[HSE06] La2Y2Hf3O12 (P-1): magnetic moment = 0.00 μ_B/atom